LDA (VWN) gives the tantalum tungsten molybdenum sulfide TaWMoS6 (Cm) (remark: doubtful: the average over energy may be far from the value at the Fermi level itself, and can even change the other way) a density of states within about 0.2 eV of the Fermi level of 0.314 states/eV per atom. HSE06 predicts that Nb4Co3 intermetallic (P6/mmm) has a density of states within about 0.2 eV of the Fermi level of 0.604 states/eV per atom, a shear modulus (Hill average) of 121.5 GPa, a Young's modulus (Hill average) of 309.7 GPa, an elastic constant C11 of 423.4 GPa, an elastic constant C12 of 122.4 GPa and an elastic constant C13 of 127.7 GPa.